Computed values

- gas-phase reaction TiF4 → TiF3 + F: a collision-limit estimate on ωB97M(2)//PBE0-D3(BJ) with Lindemann falloff (remark: not checked against measurements) log10(k_max / s⁻¹) at 300 °C in 100 Pa N2, with k_max an upper bound on the rate constant -33.2
- gas-phase reaction TaF3 → TaF2 + F: a collision-limit estimate on r2SCAN-D4//PBE0-D3(BJ) with Lindemann falloff (remark: not checked against measurements; a ground state's spin is unsure; the products need a change of spin) log10(k_max / s⁻¹) at 300 °C in 100 Pa N2, with k_max an upper bound on the rate constant -41.8
- gas-phase reaction NHCHCHNH → NHCHCNH + H: a collision-limit estimate on r2SCAN-D4//PBE0-D3(BJ) with Lindemann falloff (remark: not checked against measurements) log10(k_max / s⁻¹) at 300 °C in 100 Pa N2, with k_max an upper bound on the rate constant -15.6
- gas-phase reaction HF → F + H: a collision-limit estimate on r2SCAN-D4//PBE0-D3(BJ) with Lindemann falloff (remark: not checked against measurements) log10(k_max / s⁻¹) at 300 °C in 100 Pa N2, with k_max an upper bound on the rate constant -43.3
- the gas-phase reaction IrH(CO)4 → Ir(CO)4 + H: a collision-limit estimate on ωB97M-V//PBE0-D3(BJ) with Lindemann falloff (remark: not checked against measurements) log10(k_max / s⁻¹) at 300 °C in 100 Pa N2, with k_max an upper bound on the rate constant -12.0
- the gas-phase reaction cyclo[CH(SiCl3)CHCHCHCH] → cyclo[C(SiCl3)CHCHCHCH] + H: a collision-limit estimate on PBE0-D3(BJ) with Lindemann falloff (remark: not checked against measurements) log10(k_max / s⁻¹) at 300 °C in 100 Pa N2, with k_max an upper bound on the rate constant -13.0
- gas-phase reaction WOBr → WBr + O: a collision-limit estimate on r2SCAN-D4//PBE0-D3(BJ) with Lindemann falloff (remark: not checked against measurements) log10(k_max / s⁻¹) at 300 °C in 100 Pa N2, with k_max an upper bound on the rate constant -56.0
- gas-phase reaction RhH(PF3)4 → RhH(PF3)3 + PF3: a collision-limit estimate on ωB97M(2)//PBE0-D3(BJ) with Lindemann falloff (remark: not checked against measurements) log10(k_max / s⁻¹) at 300 °C in 100 Pa N2, with k_max an upper bound on the rate constant 6.4
- the gas-phase reaction SiF2(CH3)2 → SiF2CH3 + CH3: a collision-limit estimate on CCSD(T)//PBE0-D3(BJ) with Lindemann falloff (remark: not checked against measurements) log10(k_max / s⁻¹) at 300 °C in 100 Pa N2, with k_max an upper bound on the rate constant -18.4
- gas-phase reaction SiI3OC(CH3)(CHC(CH3)(O)) → SiI2OC(CH3)(CHC(CH3)(O)) + I: a collision-limit estimate on PBE0-D3(BJ) with Lindemann falloff (remark: not checked against measurements) log10(k_max / s⁻¹) at 300 °C in 100 Pa N2, with k_max an upper bound on the rate constant 4.0
- gas-phase reaction Sc(N(CH3)2)3 → ScH(N(CH3)2)2 + CH3NCH2: transition-state theory on ωB97M(2)//PBE0-D3(BJ) with Lindemann falloff (remark: the same calculation in ωB97M-V missed its lab check on main-group rates; the saddle lies below the separated products) log10(k_max / s⁻¹) at 300 °C in 100 Pa N2, with k_max an upper bound on the rate constant 1.5
- gas-phase reaction SiCl3CH2CHCH2 → CH2CHCH2 + SiCl3: a collision-limit estimate on r2SCAN-D4//PBE0-D3(BJ) with Lindemann falloff (remark: not checked against measurements) log10(k_max / s⁻¹) at 300 °C in 100 Pa N2, with k_max an upper bound on the rate constant -6.8
- gas-phase reaction AlH(N(CH3)2)2 → AlH(N(CH3)2)(CH3N) + CH3: a collision-limit estimate on r2SCAN-D4//PBE0-D3(BJ) with Lindemann falloff (remark: not checked against measurements) log10(k_max / s⁻¹) at 300 °C in 100 Pa N2, with k_max an upper bound on the rate constant -9.7
- gas-phase reaction Al(CH3CH(CH2)CH3)2(CH2CHCH2) → Al(CH3CH(CH2)CH3)(CH2CHCH2)(CH3CHCH2) + CH3: a collision-limit estimate on CCSD(T)//PBE0-D3(BJ) with Lindemann falloff (remark: not checked against measurements) log10(k_max / s⁻¹) at 300 °C in 100 Pa N2, with k_max an upper bound on the rate constant -9.6
- gas-phase reaction Zn(C2H5)(hfac) → Zn(hfac) + C2H5, hfac: hexafluoroacetylacetonate: a collision-limit estimate on ωB97M-V//PBE0-D3(BJ) with Lindemann falloff (remark: not checked against measurements) log10(k_max / s⁻¹) at 300 °C in 100 Pa N2, with k_max an upper bound on the rate constant -6.6
- gas-phase reaction SiH2Cl2 → SiHCl2 + H: a collision-limit estimate on ωB97M(2)//PBE0-D3(BJ) with Lindemann falloff (remark: not checked against measurements) log10(k_max / s⁻¹) at 300 °C in 100 Pa N2, with k_max an upper bound on the rate constant -20.3
- gas-phase reaction CH3CH(OH)CH2NCH2 → CH3CH(CH2)OH + CH2N: a collision-limit estimate on ωB97M-V//PBE0-D3(BJ) with Lindemann falloff (remark: not checked against measurements) log10(k_max / s⁻¹) at 300 °C in 100 Pa N2, with k_max an upper bound on the rate constant -8.9
- the gas-phase reaction CH2C(OH)CHCO → CH2C(CH)OH + CO: a collision-limit estimate on ωB97M-V//PBE0-D3(BJ) with Lindemann falloff (remark: not checked against measurements; a species has a lower, rearranged form; the products need a change of spin) log10(k_max / s⁻¹) at 300 °C in 100 Pa N2, with k_max an upper bound on the rate constant -7.8
- the gas-phase reaction Sc(N(CH3)2)3 → Sc(N(CH3)2)2 + N(CH3)2: a collision-limit estimate on ωB97M(2)//PBE0-D3(BJ) with Lindemann falloff (remark: not checked against measurements) log10(k_max / s⁻¹) at 300 °C in 100 Pa N2, with k_max an upper bound on the rate constant -12.9
- gas-phase reaction Al(hfac)(CH3)2 → Al(CH3)2 + hfac, hfac: hexafluoroacetylacetonate: a collision-limit estimate on ωB97M(2)//PBE0-D3(BJ) with Lindemann falloff (remark: not checked against measurements) log10(k_max / s⁻¹) at 300 °C in 100 Pa N2, with k_max an upper bound on the rate constant -32.2
- gas-phase reaction RhH(CO)4 → RhH(CO)3 + CO: a collision-limit estimate on ωB97M(2)//PBE0-D3(BJ) with Lindemann falloff (remark: not checked against measurements) log10(k_max / s⁻¹) at 300 °C in 100 Pa N2, with k_max an upper bound on the rate constant 5.9
- gas-phase reaction Rh(cod)Cp → RhCp + cod, cod: 1,5-cyclooctadiene: a collision-limit estimate on r2SCAN-D4//PBE0-D3(BJ) with Lindemann falloff (remark: not checked against measurements; the products need a change of spin) log10(k_max / s⁻¹) at 300 °C in 100 Pa N2, with k_max an upper bound on the rate constant -14.4
- gas-phase reaction Sc(N(CH3)2)3 → Sc(N(CH3)2)2(CH3N) + CH3: a collision-limit estimate on PBE0-D3(BJ) with Lindemann falloff (remark: not checked against measurements) log10(k_max / s⁻¹) at 300 °C in 100 Pa N2, with k_max an upper bound on the rate constant -10.1
- gas-phase reaction CuCl → Cu + Cl: a collision-limit estimate on PBE0-D3(BJ) with Lindemann falloff (remark: not checked against measurements) log10(k_max / s⁻¹) at 300 °C in 100 Pa N2, with k_max an upper bound on the rate constant -25.5
- gas-phase reaction Al(CH3)2I → Al(CH3)I + CH3: a collision-limit estimate on r2SCAN-D4//PBE0-D3(BJ) with Lindemann falloff (remark: not checked against measurements) log10(k_max / s⁻¹) at 300 °C in 100 Pa N2, with k_max an upper bound on the rate constant -10.4
- gas-phase reaction Al(CH3CH(CH2)CH3)2(EtCp) → Al(CH3CH(CH2)CH3)(EtCp) + CH3CH(CH2)CH3: a collision-limit estimate on ωB97M-V//PBE0-D3(BJ) with Lindemann falloff (remark: not checked against measurements) log10(k_max / s⁻¹) at 300 °C in 100 Pa N2, with k_max an upper bound on the rate constant -8.5
- gas-phase reaction cyclo[C(C(CH3)2)CHCHC(CH2)CHCH] → cyclo[C(C(CH2)(CH3))CHCHC(CH2)CHCH] + H: a collision-limit estimate on ωB97M(2)//PBE0-D3(BJ) with Lindemann falloff (remark: not checked against measurements) log10(k_max / s⁻¹) at 300 °C in 100 Pa N2, with k_max an upper bound on the rate constant -8.9
- gas-phase reaction cyclo[CH2CH2CH2CH2CH2CH2CHCH] → cyclo[CH2CH2CH2CHCH2CH2CHCH] + H: a collision-limit estimate on CCSD(T)//PBE0-D3(BJ) with Lindemann falloff (remark: not checked against measurements) log10(k_max / s⁻¹) at 300 °C in 100 Pa N2, with k_max an upper bound on the rate constant -18.0
- the gas-phase reaction AlH2(EtCp) → AlH2 + EtCp: a collision-limit estimate on ωB97M(2)//PBE0-D3(BJ) with Lindemann falloff (remark: not checked against measurements) log10(k_max / s⁻¹) at 300 °C in 100 Pa N2, with k_max an upper bound on the rate constant -12.3
- the gas-phase reaction WOBr4 → WOBr3 + Br: a collision-limit estimate on PBE0-D3(BJ) with Lindemann falloff (remark: not checked against measurements) log10(k_max / s⁻¹) at 300 °C in 100 Pa N2, with k_max an upper bound on the rate constant -2.6
- the gas-phase reaction cyclo[C(CH3)(SiH3)CHCHCHCH] → cyclo[C(SiH3)CHCHCHCH] + CH3: a collision-limit estimate on CCSD(T)//PBE0-D3(BJ) with Lindemann falloff (remark: not checked against measurements) log10(k_max / s⁻¹) at 300 °C in 100 Pa N2, with k_max an upper bound on the rate constant -7.9
- the gas-phase reaction Si(CH3)3(N(CH3)2) → Si(CH3)3(NCH3) + CH3: a collision-limit estimate on CCSD(T)//PBE0-D3(BJ) with Lindemann falloff (remark: not checked against measurements) log10(k_max / s⁻¹) at 300 °C in 100 Pa N2, with k_max an upper bound on the rate constant -12.3